Calculated properties

r²SCAN+rVV10 run on amorphous SiO2 with 4.1 OH per nm², reaction Mo(MeCp)(CO)2(NO) → Mo(MeCp)(CO)(NO)* + CO (Mo(MeCp)(CO)2(NO) = dicarbonyl(methylcyclopentadienyl)(nitrosyl)molybdenum) at a full inhibitor layer of (dimethylamino)trimethylsilane (bound by SiMe3(NMe2) + H* → SiC3H9* + C2H7N; 2.8 per nm²), less one molecule per cell,, 1.45 nm² cell (remark: an unconfirmed saddle; one patch of a glass that a learned potential made; the slab has a lower form) finished: QTAIM charge of the reacting O atom at the transition state = -1.67 e, QTAIM charge of the reacting Mo atom at the transition state = 1.49 e, QTAIM charge of the reacting C atom at the transition state = 1.13 e
r²SCAN+rVV10 run on OH-terminated amorphous HfO2 (6.7 OH nm⁻²), reaction O-[C3H9Si]* + GaMe3 → O-GaMe2* + [C3H9Si]Me (GaMe3 = trimethylgallium) at a full inhibitor layer of (dimethylamino)trimethylsilane (bound by SiMe3(NMe2) + H* → SiC3H9* + C2H7N; 2.5 per nm²), less one molecule per cell,, 1.19 nm² of surface per supercell (remark: one patch of a glass that a learned potential made) finished: QTAIM charge of the reacting O atom at the transition state = -1.45 e, QTAIM charge of the reacting Si atom at the transition state = 2.92 e, QTAIM charge of the reacting Ga atom at the transition state = 1.46 e, QTAIM charge of the reacting C atom at the transition state = -0.67 e
r²SCAN+rVV10 run on OH-terminated amorphous Al2O3 (7.2 OH nm⁻²), reaction O-[C3H9Si]* + WOCl4 → O-WOCl3* + [C3H9Si]Cl at a full inhibitor layer of (dimethylamino)trimethylsilane (bound by SiMe3(NMe2) + H* → SiC3H9* + C2H7N; 2.7 per nm²), less one molecule per cell,, 1.11 nm² of surface per supercell (remark: one patch of a glass that a learned potential made; the slab has a lower form) finished: QTAIM charge of the reacting O atom at the transition state = -1.40 e, QTAIM charge of the reacting Si atom at the transition state = 2.90 e, QTAIM charge of the reacting W atom at the transition state = 2.75 e, QTAIM charge of the reacting Cl atom at the transition state = -0.65 e